Simulation summary

## Al (space group Fm-3m, #225), constant hydrostatic P = −2 GPa, tension ∥ [111], other σ_ij relaxed, σ and ε referenced to the state under P alone
DFT-r2SCAN results
volume change (at 1% tensile strain): 0.4 %
volume change (at 2.5% tensile strain): 1.2 %
volume change (at 5% tensile strain): 2.5 %
volume change (at 7.5% tensile strain): 4.0 %
volume change (at 10% tensile strain): 5.7 %
volume change (at 12.5% tensile strain): 7.5 %

## Ru2Al3 (space group I4/mmm, #139), Os2Al3 prototype, [001] tensile loading, all other stresses zero
DFT-r2SCAN results
volume change (at 15% tensile strain): 7.9 %
volume change (at 16.2% tensile strain): 8.7 %
volume change (at 17.5% tensile strain): 9.8 %
volume change (at 20% tensile strain): 12.0 %

## Cu (space group Fm-3m), in tension along [111], other stresses relaxed
DFT-r2SCAN results
remark: past the first instability in r2SCAN
volume change (at 12.5% tensile strain): 7.8 %
volume change (at 15% tensile strain): 9.6 %
volume change (at 17.5% tensile strain): 11.4 %
volume change (at 18.1% tensile strain): 11.9 %
volume change (at 18.8% tensile strain): 12.3 %
volume change (at 20% tensile strain): 13.3 %

## SiC (space group P63mc, #186), 4H, uniaxial compressive stress along [2-1-10]
DFT-r2SCAN results
volume change (at 12% compressive strain): -9.5 %
volume change (at 14% compressive strain): -11.2 %
volume change (at 16% compressive strain): -12.9 %

## AlN (space group P63mc, #186), ordered alloy with Si substituting for 1 of 8 Al atoms, wurtzite phase, neutral Al7SiN8 cell with P3m1 symmetry, under uniaxial tensile stress in the [0001] direction
DFT-r2SCAN results
remark: run without spin, though a magnetic state lies lower at the highest stress
volume change (at 13.8% tensile strain): 9.6 %
volume change (at 15% tensile strain): 11.0 %

## Si (space group Fd-3m, #227), ordered alloy with Ge substituting for 1 of 8 Si atoms, cell formula Si7Ge, SG P-43m, charge 0, shear plane (111), shear direction [11-2], other σ_ij = 0
DFT-r2SCAN results
volume change (at 42% shear strain): -6.2 %
volume change (at 45.5% shear strain): -7.5 %

## Ir (space group Fm-3m, #225), under uniaxial tension along [211], all other stress components relaxed
DFT-r2SCAN results
remark: past the first instability in r2SCAN
volume change (at 7.5% tensile strain): 4.3 %
volume change (at 10% tensile strain): 5.7 %
volume change (at 12.5% tensile strain): 6.8 %
volume change (at 15% tensile strain): 7.8 %
volume change (at 17.5% tensile strain): 8.5 %

## GaN (space group P63mc, #186), wurtzite-type, under isotropic tension
DFT-r2SCAN results
volume change (at 0.8% mean linear strain): 2.4 %
volume change (at 2% mean linear strain): 6.1 %
volume change (at 4% mean linear strain): 12.5 %
volume change (at 6% mean linear strain): 19.1 %
volume change (at 8% mean linear strain): 26.0 %
volume change (at 10% mean linear strain): 33.1 %